DFT results

monoclinic Nd3Si2S8Br in C2/c by DFT (r2SCAN) -> static k value 13.8